First-principles data

At the rSCAN level, tetragonal BeCa₃N₂O (space group P4/mmm) shows a calculated minimum direct energy gap of 1.796 eV.
At the DFT-HSE06 level, monoclinic AgBa₂Cu₃O₄ (space group C2/m) (ε = +2% along [010], all other strain components zero) shows a calculated minimum direct energy gap of 2.818 eV.
According to M06-SX, Cd3Zn2Se2Te3 (space group R3m) (+1.5% biaxial strain in the (0001) plane) has a calculated minimum direct energy gap of 1.266 eV.
At the HSE12s+SOC level, monoclinic AsS₂Sb₂ (space group C2/m) (pressure: 1 GPa) shows a calculated minimum direct energy gap of 0.629 eV.
At the DD-RSH-CAM level, tetragonal AsBaFZn (space group P4/nmm) shows a calculated minimum direct energy gap of 1.475 eV.
At the HSEsol level, GaAl2P2Sb (space group Imm2) (on the lattice of GaAl2P2As) shows a calculated minimum direct energy gap of 1.375 eV.
According to HSE03, rhombohedral AlGaN₂ (space group R3̄m) (ε = +2.4% along [112̄0], all other strain components zero) has a calculated minimum direct energy gap of 3.719 eV.
At the DFT-r2SCAN level, tetragonal TeZn (space group I4/m) shows a calculated minimum direct energy gap of 1.707 eV. Experiment gives TeZn (F-43m) a band gap of 2.26 eV (bulk).
According to HISS, tetragonal BaFScSi (space group P4/nmm) has a calculated minimum direct energy gap of 1.577 eV.
At the r2SCAN+D4 level, CaIrO3-type MgO₃Si shows a calculated minimum direct energy gap of 6.123 eV. When MgO3Si (enstatite, Pbca) is measured, the band gap is 8.8 eV (300 K, normal-incidence specular reflectance).
At the DFT-HSE06 level, 4H-SZn (+6.75% [11̄00]/[112̄0] shear strain) shows a calculated minimum direct energy gap of 3.238 eV. Experimentally, unstrained SZn (4H, P63mc) has a band gap of 3.85 eV.
According to r2SCANh, monoclinic As₂In₂KORb (space group Cm) has a calculated minimum direct energy gap of 1.714 eV.